Within r2SCAN+U, MnCr₂O₅ in #9 is found to have a theoretical direct band gap of 0.49 eV.
BiCdO₂I in #38 was studied in r2SCAN+D4, where its wavenumber of the strongest IR band equals 292 1/cm, its I_IR of the most intense line equals 1544 km/mol per formula unit, its volume-normalised total infrared band strength equals 34.11 km/mol per Å³ and its frequency of the highest optical mode at q = 0 neglecting LO–TO splitting equals 457 1/cm.
CaNi₃Pd₂ in #191 was studied in r²SCAN, where its E_form equals -0.21 eV/atom.
VAsO4 in Cmmm was studied in r2SCAN+U, where its E_form equals -1.90 eV/atom.
Sc₃CoNi₂Sb₃ in #156 was studied in r²SCAN, where its relative surplus of electronic states immediately below the Fermi energy over those immediately above equals 55 % and its smaller of the densities of states just below and just above the Fermi level equals 0.29 per eV per atom.
Sr₂SnWO₆ in #4 (no spin) was studied in r2SCAN+U, where its crystallographic density D_x equals 6.29 g cm⁻³.
Within r2SCAN+rVV10, ZrTaSe₄ in #10 is found to have a crystallographic density D_x of 6.88 g cm⁻³, an energy relative to the most stable decomposition products of 38 meV atom⁻¹, a cohesion energy of 5.40 eV/atom and a Fermi-level density of states of 0.35 per eV per atom.
Within HSE06, KAgBi2O4 in P-1 is found to have a theoretical direct band gap of 3.19 eV.
Li₅Mn₃P₄ in #121 was studied in r²SCAN (remark: the magnetic order is undecided), where its maximum on-site magnetic moment equals 3.75 μB, its spontaneous magnetization equals 0.24 T and its Fermi-level spin polarization magnitude equals 100 %.
Cu₃(SeO₃)₂Cl₂ in #12 was studied in r2SCAN+rVV10, where its maximum on-site magnetic moment equals 0.63 μB and its spontaneous magnetization equals 0.00 T.
BaPt2Zn3 in P6/mmm (no spin) was studied in r²SCAN, where its crystallographic density D_x equals 10.24 g cm⁻³, its cohesion energy equals 3.57 eV/atom and its Fermi-level density of states equals 0.33 per eV per atom.
MnPdH₂ in #123 was studied in r²SCAN, where its atomic volume equals 8.6 Å3/atom.
Within r²SCAN, EuMg₂As₂ in #164 is found to have a modulus of rigidity of 41.1 GPa and a Young's modulus of 98 GPa.
Li₂CoW₂O₈ in #2 was studied in r2SCAN+U, where its transport spin polarization for the optimal current direction equals 0.0 %, its maximum altermagnetic spin splitting equals 0.00 eV and its average altermagnetic (AM) splitting of opposite-spin bands equals 0.000 eV.
Within r²SCAN, Sr15Ni3N2 in P-3m1 is found to have an atomic volume of 39.5 Å3/atom.
Cs₄Mn₃F₁₂ in #65 was studied in r2SCAN+U (remark: the magnetic order is undecided), where its net magnetization equals 0.00 Bohr magnetons per atom.